DFT results

| formula | space group | case | method | remark | result |
|---|---|---|---|---|---|
| molybdenum monocarbide | No. 187 | interstitial Zn diffusion | r²SCAN | - | Bader charge of Zn (at the transition state) 0.13 e; magnetic moment of Zn (at the transition state) 0 μB; relaxation volume (at the transition state) 15.2 Å³; shortest Zn-C distance (at the transition state) 2.04 Å; shortest Zn-Mo distance (at the transition state) 2.25 Å |
| w-aluminum nitride | - | Zn–vacancy complex (Zn_Al–V_N), charge -2, atom: Zn with 3 N at 2.07 to 2.20 Å and 1 Al at 2.62 Å, part of the defect | r²SCAN | leaves out electrons in basins with no nucleus | Bader charge of Zn (ground state) 0.44 e |
| CuAu-I ordered GaInAs2 | No. 115 | Zn–H complex (Zn_Ga–H_i), In and Ga in alternate (001) planes (the real alloy is mostly random), charge 0, atom: Zn with 3 As at 2.39 to 2.42 Å, part of the defect | r²SCAN | - | Bader charge of Zn (ground state) 0.56 e |
| bare wurtzite ZnO(10-10) | - | surface Zn atom (bonded to 3 O, and to Si of the adsorbate; 0.3 Å above the adsorbate-free surface's top heavy atom) beside the adsorbed product of the step SiCl3* → SiCl2* + Cl* (earlier: Si2Cl6 dissociates at its bond to SiCl3; SiCl3 = trichlorosilyl), coverage 0.75 per nm² | r2SCAN on r2SCAN+rVV10 geometries | the product may have lower forms | Bader charge of Zn (ground state) 0.96 e; Bader charge of Zn (with the core hole, counting its charge) 1.43 e |
| Zn atom inserted into amorphous La2Si2O7 | - | charge state +2, averaged over cells | r²SCAN | a learned potential made the glass | Bader charge of Zn (at the transition state of migration) 1.29 e; net spin moment (at the transition state of migration) 0.0 μB; distance from Zn to its nearest atom (at the transition state of migration) 1.89 Å; strain energy of the glass (at the transition state of migration) 2.91 eV |
| NbC | Fm-3m | Zn migration by the interstitial mechanism | r²SCAN | - | Bader charge of Zn (at the transition state) 0.44 e; magnetic moment of Zn (at the transition state) 0 μB; relaxation volume (at the transition state) 19.6 Å³; shortest Zn-C distance (at the transition state) 1.83 Å; shortest Zn-Nb distance (at the transition state) 2.21 Å |
| Zn atom inserted into amorphous W50Si20N30 | - | relaxed from the largest voids, site-averaged | r²SCAN | a learned potential made the glass | Bader charge of Zn (at rest) 0.44 e; Bader volume of Zn (at rest) 11.2 Å³; magnetic moment of Zn (at rest) 0 μB; distance from Zn to its nearest atom (at rest) 2.15 Å |
| TaB2 | P6/mmm, #191 | zinc dopant on a boron site | r²SCAN | - | Bader charge of Zn -0.52 e; magnetic moment of Zn 0 μB; relaxation volume 9.6 Å³; shortest Zn-B distance 1.95 Å |